DFT results

According to r2SCAN+rVV10, a Si atom (in SiH3; bonded to 3 H, and to 3 O of the surface) of the adsorbed product of the step O-H* + SiH3(NiPr2) → O-SiH3* + HNiPr2 on chlorinated α-Al2O3(0001), with 5.1 terminal Cl and 5.1 bridging OH per nm² (coverage = 0.73/nm2) (remark: the product may have lower forms) has a shortest Si-H bond distance of 1.50 Å, a longest Si–H bond length of 1.54 Å, a shortest Si–O bond length to the surface of 1.87 Å, a longest Si–O bond length to the surface of 1.93 Å and a height above the topmost non-hydrogen atom of the adsorbate-free surface of -1.5 Å. At the r2SCAN+rVV10 level, a Si atom (bonded to 4 H, and to 2 Cu of the surface) of intact adsorbed SiH4 on bare Cu(100) surface (coverage = 0.99/nm2) (remark: at best metastable, as a reacted form is lower) shows a shortest Si-H bond distance of 1.49 Å, a longest Si–H bond length of 1.68 Å, a Si–Cu(surf) bond length of 2.35 Å and a height above the topmost non-hydrogen atom of the adsorbate-free surface of 2.1 Å.